DFT results

When gaseous Ir(hfac)(C2H4)⁻ (doublet, anion of: (ethylene)(hexafluoroacetylacetonato)iridium) is calculated with ωB97X-D3(BJ), the Hirshfeld atomic charge of Ir is -0.02 e, the Hirshfeld charge on the hexafluoroacetylacetonato ligand is -0.62 e, the stockholder (Hirshfeld) charge on the coordinated ethene is -0.36 e, the Hirshfeld N$_α$ − N$_β$ for the Ir atom is 0.93, the Hirshfeld spin population on the hexafluoroacetylacetonato ligand is 0.01 and the Hirshfeld spin population on the ethylene ligand is 0.07.